Computed values

amorphous SiO₂ surface bearing 4.1 OH groups per nm², reaction O-[C2H6ClSi]* + HfCl4 → O-HfCl3* + [C2H6ClSi]Cl at a full inhibitor layer of dichlorodimethylsilane (bound by SiMe2Cl2 + H* → SiC2H6Cl* + HCl; 2.8 per nm²), less one molecule per cell,, surface cell area 1.45 nm², p = 10 Pa by transition-state theory on rev-vdW-DF2//r²SCAN+rVV10 (remark: not checked against measurements; one patch of a glass that a learned potential made; the slab has a lower form; with estimated vibrations) => log10 of the rate constant of the reaction from the adsorbed state in s⁻¹ (250 °C) -6.8
potassium–antimony neutral-atom pair in isolation, lowest electronic state found, relative to the separated-atom limit by scalar-relativistic Hartree-Fock (remark: not checked against measurements) => interaction energy (1.2 Å apart) 84.61 eV, interaction energy (1.3 Å apart) 59.16 eV, interaction energy (1.4 Å apart) 41.46 eV, interaction energy (1.5 Å apart) 29.30 eV, interaction energy (1.6 Å apart) 20.99 eV, interaction energy (1.8 Å apart) 11.37 eV
the aqueous cleavage of the Ti-N bond of Ti(OH)3-NHTi(OH)3 (a cluster model of the oxidised surface of a nitride of Ti) by NH2OH (by its O), 3 further explicit waters, etchant at 1 mol/L, a path on which the metal first binds the new group by ωB97M-V/SMD//B3LYP-D4 (remark: this method missed its lab check; rough, as its top isn't a saddle; the metal has fewer neighbors than in many solids, so may react far more easily than its film; the metal may hold too few waters; ωB97M-V's barriers on metals are below measured ones; forms with a further bridge, which can be much lower, were left out) => gas-phase electronic part of the Gibbs energy barrier at 25 °C 42.3 kJ/mol, continuum solvation part of the Gibbs energy barrier at 25 °C -1.7 kJ/mol, zero-point part of the Gibbs energy barrier at 25 °C -8.9 kJ/mol, thermal enthalpy part of the Gibbs energy barrier at 25 °C 0.2 kJ/mol, entropic (-TΔS) part of the Gibbs energy barrier at 25 °C 0.3 kJ/mol
monoclinic gallium oxide, O vacancy, 3-coordinate O site, mean O–Ga bond length 1.91 Å, spin-only moments 0 μB (charge +2) and 1 μB (charge +1), charge +2 in a higher-lying local minimum by HISS (remark: one charge is never the lowest (negative U); one vibration describes it poorly; from an extrapolated curve; such barriers missed their lab check, and real ones can be far lower) => classical capture barrier from the configuration-coordinate curves (electron capture at charge +2) 0.06 eV, Marcus capture barrier (electron capture at charge +2) 0.03 eV
abstraction saddle point of the gas-phase reaction HfF₄ + CH₃ → HfF₃ + CH₃F, doublet reaction channel by ωB97X-D3(BJ) => magnitude of the imaginary frequency 1082 cm-1, Hf-C distance (additional bond between the two reactants) 3.35 Å, Hf-C Mayer bond order (additional bond between the two reactants) 0.36, total Hirshfeld charge on the first reactant's atoms -0.22 e, net spin population on the first reactant's atoms 0.66
clean Si(001)-2×1, band of the bend of CH bonded to three Si (2 modes per cell) at the reacting site after the step PH3(g) → PH2* + H* (at the two atoms of one dimer (bare Si and bare C)), 2.4 nm² cell by rev-vdW-DF2 (remark: not checked against measurements; the product may have lower forms) => infrared intensity (per cell, field normal to the surface) 2.0 km/mol
one In atom on a substrate-free 1H-MoTe₂ single layer with an isolated Te vacancy in the upper atomic plane of Te by RPBE on r²SCAN+rVV10 geometries (remark: the same calculation in r2SCAN+rVV10 missed its lab check) => binding energy (at its deepest site, against the free atom, positive if bound) 1.68 eV, energy relative to the free atom (at the transition state for passing through) 1.68 eV, energy relative to an adatom on the pristine sheet (at its deepest site) -1.08 eV, energy relative to an adatom on the pristine sheet (at the transition state for passing through) 2.28 eV
low-density non-crystalline InGaZnO₄ (mass density 5.53 g/cm³), Zn atom (neighbours O at 1.84 and 1.86 Å; nearest metal Ga at 2.56 Å; 1.8 Å from the defect) at an O vacancy (charge +1; the missing O was bonded to 2 Ga and 2 Zn; nearest metals Zn at 1.8 Å, Ga at 2.1 Å, Ga at 2.4 Å, Zn at 2.6 Å and Ga at 3.1 Å) by LAK on r²SCAN geometries (remark: not checked against measurements; a learned potential made the glass; the isotropic part lacks core polarization; this form is never the stable one in HSE06) => isotropic ⁶⁷Zn hyperfine coupling 177 MHz, principal ⁶⁷Zn hyperfine value (smallest in size) 159 MHz, principal ⁶⁷Zn hyperfine value (middle in size) 171 MHz, principal ⁶⁷Zn hyperfine value (largest in size) 199 MHz
gas-phase reaction GaMe2(NHtBu) → GaMe2 + NHtBu by a collision-limit estimate on r²SCAN-D4//PBE0-D3(BJ) (remark: not checked against measurements) => log10 of an upper bound on the high-pressure rate constant in s⁻¹ (200 °C) -17.5, log10 of an upper bound on the high-pressure rate constant in s⁻¹ (300 °C) -10.9, log10 of an upper bound on the high-pressure rate constant in s⁻¹ (400 °C) -6.3
single B-for-Rh substitution 0.8 Å deep in Si-terminated RhSi(011) (MnP prototype), shortest axis b, longest axis c, boron relaxes out of the lattice site by rev-vdW-DF2 (remark: this method missed its lab check on pure metals) => substitution energy (B taken from gaseous BH3 minus 3/2 H2, Rh returned to solid Rh) 1.77 eV, segregation energy (from the like site 3.3 Å deep, negative if this site is favored) -0.61 eV
one Br atom + free-standing SV graphene (one C vacancy) by HSE06-D3(BJ) on r²SCAN+rVV10 geometries (remark: r2SCAN+rVV10 missed the one such barrier measured; partly strain, at r2SCAN+rVV10's lattice constant) => energy relative to the free atom (at the transition state for passing through) 2.93 eV, energy relative to ½ Br2 (at the transition state for passing through) 4.08 eV
[ZrF₅(H₂O)]⁻ anion in water, oct., spin mult. 1 by B3LYP-D4/C-PCM with 12 explicit outer waters => mean bond length from Zr to F 2.020 Å, mean bond length from Zr to water 2.199 Å, number of hydrogen bonds donated to the outer waters 2, number of hydrogen bonds accepted from the outer waters 5
surface reaction CH₂C(CH)CH₂_ads → CH₂C(C)CH₂_ads + H_ads on single-crystal Ru(10-11) by RPBE//rev-vdW-DF2 (remark: not checked against measurements) => reaction energy (each species adsorbed separately) -0.59 eV
Al adatom on Al/Lu-terminated C15 Al2Lu(110), bulk-terminated, minimum-surface-energy termination by r²SCAN (remark: not checked against measurements; a lower path may exist; uses lower magnetic states in which it wasn't relaxed; a lower electronic state may exist; this ideal face wouldn't be stable in equilibrium) => Vineyard attempt frequency (across [-110]) 24 THz, magnitude of the saddle's imaginary frequency (across [-110]) 3.1 THz
amorphous HfO2 with 6.7 OH per nm², Si atom (in Cl3Si; bonded to 3 Cl, and to O of the surface) of reacted SiCl4 (split into Cl3Si (on O) and Cl (on Hf)), coverage 0.84 per nm² by r²SCAN ΔSCF on r²SCAN+rVV10 geometries (remark: not checked against measurements; one small patch, and a learned potential made the glass; other products may be lower) => core-level Si 2p3/2 binding-energy shift (relative to Si bonded to 4 Cl in gaseous SiCl4) -2.17 eV, initial-state part of the Si 2p3/2 shift (relative to Si bonded to 4 Cl in gaseous SiCl4) -1.23 eV, final-state (screening) part of the Si 2p3/2 shift (relative to Si bonded to 4 Cl in gaseous SiCl4) -0.94 eV
an O vacancy in amorphous In-Ga-Zn oxide (In:Ga:Zn = 2:1:1), 171-atom sample no. 8 by HSE06 + transition-state theory with r²SCAN prefactors (remark: a learned potential made the glass; not checked against measurements) => log10 of the defect's diffusivity in cm²/s (at 100 °C, Fermi level at the conduction band minimum, with trapping at charge 0) -23.5, log10 of the defect's diffusivity in cm²/s (at 200 °C, Fermi level at the conduction band minimum, with trapping at charge 0) -19.0, log10 of the defect's diffusivity in cm²/s (at 300 °C, Fermi level at the conduction band minimum, with trapping at charge 0) -16.0